First-principles data

Crystal; Symmetry; System; Functional; Remark; Result
tetragonal Fe1 Ga2 Mn1 Ru4; P4/mmm, #123; Zn_{Ga} defect (site 1 of 2), 1 in every 8 substituted; DFT-PBEsol; doubtful: the average over energy may be far from the value at the Fermi level itself, and can even change the other way; spin polarisation near the Fermi level 41.45 %
tetragonal Co1 Ru5 Ta2; P4/mmm, #123; Va_{Ta}^{×} defect (next to 4 Co and 8 Ru), 32 atoms per supercell; r²SCAN+rVV10; -; "spin polarisation near the Fermi level -8.15 %; largest spin moment on one atom 1.727 μB"
CaCu5-type YbNi5; -; Co_{Ni} defect (8-fold site), 1 in every 30 substituted; DFT-PBEsol; -; "spin polarisation near the Fermi level -42.70 %; largest spin moment on one atom 1.553 μB"
rhombohedral Co3 Ni1 Ti2; R-3m, #166; Mo_{Ti} defect, 1 in every 8 substituted; DFT-HSE06; -; "spin polarisation near the Fermi level -29.62 %; net spin moment of the cell 14.46 μB; largest spin moment on one atom 1.954 μB"
trigonal Mg2 Mn1 Pd3(10-10) surface; P-3m1, #164; 3.8 Å thick film; DFT-r2SCAN; not the ground state; spin polarisation near the Fermi level -8.66 %
trigonal Co2 Cu1 Ni3(0001) surface; P-3m1, #164; 6.1 Å thick film; SOGGA; doubtful; spin polarisation near the Fermi level -71.17 %
orthorhombic Ca1 O4 V2; Cmcm, #63; Cd_{V} defect, 1 in every 12 substituted; DFT-PBEsol; doubtful: the cells may be in different spin or electronic states, so their differences needn't come from the stated change; "spin polarisation near the Fermi level 78.05 %; net spin moment of the cell 18.65 μB; largest spin moment on one atom 1.554 μB"
orthorhombic Co13 V3; Amm2, #38; -; WC; doubtful: the average over energy may be far from the value at the Fermi level itself, and can even change the other way; spin polarisation near the Fermi level -25.65 %
Ce2In; P63/mmc; (11-20) surface, 5.4 Å film; DFT-r2SCAN; doubtful; spin polarisation near the Fermi level 45.60 %
Al12 Cr1; -; (001) surface slab, ~8 Å thick, outermost Al replaced by Zn; DFT-PBEsol; doubtful; spin polarisation near the Fermi level -6.48 %
cubic BaFeO3; -; -; DFT-r2SCAN; doubtful; spin polarisation near the Fermi level 36.33 %
cubic Cr1 F6 Na1; Fm-3m, #225; Ca_{Na} defect, 1 in every 4 substituted; BLYP; -; "spin polarisation near the Fermi level 99.90 %; net spin moment of the cell 5 μB; largest spin moment on one atom 1.225 μB"
tetragonal Al5 Co1 Cu3 Ni1(110) surface; P4mm, #99; 4.1 Å thick film; DFT-r2SCAN; doubtful; spin polarisation near the Fermi level -1.87 %
tetragonal Al2 Ce1 Zn2; I4/mmm, #139; -; DFT-PBEsol; -; "spin polarisation near the Fermi level 77.49 %; largest spin moment on one atom 0.597 μB"
tetragonal La1 Mn2 O7 Sr2; I4mm, #107; Va_{La}^{×} defect, 48 atoms per supercell; WC; -; "spin polarisation near the Fermi level 94.01 %; net spin moment of the cell 25 μB; largest spin moment on one atom 2.747 μB"
B2 VRu; -; Ge_{V} defect, doped with 25% germanium; DFT-HSE06; -; "spin polarisation near the Fermi level 83.22 %; net spin moment of the cell 2.917 μB; largest spin moment on one atom 1.358 μB"